First-principles data

bare Ru(0001) versus amorphous SiO2 with 4.1 OH per nm², initial uptake of (1-ethyl-1,4-cyclohexadiene)(ethylbenzene)ruthenium after the inhibitor acetic acid (100 Pa; a layer with a one-molecule gap in each cell wherever it stays), precursor at 10 Pa by transition-state theory on r2SCAN+rVV10 (no better than guessing on published processes) (remark: this method missed its lab check on sticking probabilities; first steps on ideal surfaces, not a film's selectivity; one patch of a glass that a learned potential made; the limits are for a further step that takes 1 s or no time; the reference surface relaxed to a lower form; the slab has a lower form; this approach missed its lab check on selectivity; uptake on Ru(0001) is rough; uptake on SiO2 is rough) -> lower limit of the common logarithm of the Ru(0001)-to-SiO2 uptake-rate ratio at 150 °C -8.7, lower limit of the common logarithm of the Ru(0001)-to-SiO2 uptake-rate ratio at 250 °C -6.6, upper limit of log10 of the uptake rate on Ru(0001) over that on SiO2 at 150 °C -4.1, upper limit of log10 of the uptake rate on Ru(0001) over that on SiO2 at 250 °C -0.2